First-principles data

When Zr₄Rh in I4/m is calculated with r2SCAN, the interband part of Im ε(ω) at a photon energy of 3 eV is 14 and the interband part of Im ε(ω) at a photon energy of 5 eV is 10.
When Y5Ag2Bi in I4/mcm is calculated with r2SCAN, the ħω_p (intraband, unscreened) is 2.07 eV, the smallest eigenvalue of the unscreened plasma frequency tensor is 1.88 eV, the lowest plasmon excitation energy is 12.80 eV, the Q_LSP (−ε′/ε″) at 633 nm is 0.31, the total solar absorptance of an opaque surface is 46 % and the visible transmittance T_vis at a film thickness of 10 nm is 42 %.
We ran r2SCAN on EuGe in Cmcm and found that its ωp is 2.44 eV, its rms electron group velocity at EF is 2.91 ×10⁵ m/s, its interconnect figure of merit ρλ is 27.4 ×10⁻¹⁶ Ω m², its plasma frequency along the direction where it is lowest is 1.80 eV, its ωp,max is 2.94 eV and its ρ × λ (best axis) is 18.8 ×10⁻¹⁶ Ω m².
When BaSrS₂ in R3m is calculated with r2SCAN+rVV10, the average net Bader charge per Ba atom is 1.43 e, the average net Bader charge per Sr atom is 1.53 e and the average net Bader charge per S atom is -1.48 e.
We ran r2SCAN on CaScS2 in R-3m and found that its bulk modulus K is 82 GPa.
We ran r2SCAN+rVV10 on Rb₂TeI₂Br₄ in I4/m and found that its hole effective mass mh* in the (001) plane is 2.1 mₑ and its c-axis hole mass mh,c is 0.66 mₑ.
We ran r2SCAN on the 99Ru Mössbauer spectrum of Ti₅Ru₄Ir in P4/mmm and found that its average isomer shift relative to Ru metal is 0.02 mm/s.
When Ta3In in P4/mmm is calculated with r2SCAN, the ⟨V_Bader⟩(Ta) is 18.0 Å^3 and the ⟨V_Bader⟩(In) is 20.9 Å^3.
When Zr₈Pd₃Ag in P4/mmm is calculated with r2SCAN, the electronic DOS at the Fermi energy is 0.56 per eV per atom.
When Nb2VRu5 in Pbam is calculated with r2SCAN, the ⟨V_Bader⟩(Nb) is 12.1 Å^3, the ⟨V_Bader⟩(V) is 9.2 Å^3 and the ⟨V_Bader⟩(Ru) is 16.7 Å^3.
When CuInGa₄Se₈ in P-42m is calculated with HSE06, the calculated smallest direct gap is 1.46 eV and the calculated band gap including spin-orbit coupling is 1.39 eV.
When MgCu6Zn6 in Immm is calculated with r2SCAN, the stiffness coefficient c44 is 34.1 GPa, the stiffness coefficient c55 is 51.0 GPa and the stiffness coefficient c66 is 41.6 GPa.
We ran r2SCAN+rVV10 on PtGaTe4 in C2/m and found that its mean atomic volume is 25.9 Å^3/atom.
When YBi₁₅O₂₄ in Pm is calculated with r2SCAN shifted to the HSE06 gap, the n(0) is 2.34, the optical permittivity ε_opt is 5.48, the refractive index n (λ = 589 nm) is 2.46, the birefringence Δn at long wavelengths is 0.020, the Δn(589 nm) is 0.028 and the Abbe's number is 14.
We ran r2SCAN with spin–orbit coupling on Co₂NiPt in Pmma and found that its MAE per unit volume is 1.67 MJ/m³, its MCA energy is 0.17 meV per magnetic atom, its magnetic anisotropy field HK is 3.5 T, its magnetic hardness parameter κ is 1.20, its upper bound on (BH)_max is 290 kJ/m³ and its magnetization due to electron spin is 1.21 T.
We ran r2SCAN+rVV10 on GdSeCl in Pmmn and found that its magnetic moment is 0.00 μ_B/atom.
When Rb₄TiO₄ in P-1 is calculated with r2SCAN, the heat of formation is -2.21 eV/atom.
When CrRh2Ir in P4/mmm is calculated with r2SCAN, the ρλ figure of merit along the worst transport axis is 6.04 ×10⁻¹⁶ Ω m².
We ran r2SCAN+U on TlGaNpBr₆ in P4₂nm and found that its ⟨V_Bader⟩(Tl) is 33.5 Å^3, its ⟨V_Bader⟩(Ga) is 25.3 Å^3, its ⟨V_Bader⟩(Np) is 19.8 Å^3 and its ⟨V_Bader⟩(Br) is 42.0 Å^3.
We ran r2SCAN on ScWC₂ in R-3m and found that its D(EF) with spin-orbit interaction is 0.41 per eV per atom and its E_coh (SOC) is 7.17 eV/atom.
When BaMgRuGa2 in P4/mmm is calculated with r2SCAN, the Ga 4p orbital occupancy per atom is 2.4 and the occupied Ga 4p band center relative to the Fermi level is -2.29 eV.
When Mg₃Pd₃Sn in Cmmm is calculated with r2SCAN, the ρλ figure of merit along the worst transport axis is 20.3 ×10⁻¹⁶ Ω m².
We ran r2SCAN on SrIrAl in P4/nmm and found that its ħω_p (intraband, unscreened) is 3.55 eV, its smallest eigenvalue of the unscreened plasma frequency tensor is 1.96 eV, its lowest plasmon excitation energy is 6.22 eV, its Q_LSP (−ε′/ε″) at 633 nm is 0.01, its total solar absorptance of an opaque surface is 41 % and its visible transmittance T_vis at a film thickness of 10 nm is 27 %.
We ran r2SCAN+rVV10 on Ac(SH)S in P21/c and found that its distance to the convex hull is 89 meV per atom, its cohesive energy per atom is 4.66 eV/atom, its ρ is 4.86 g/cm3 and its energy of formation including the spin-orbit interaction is -1.571 eV/atom.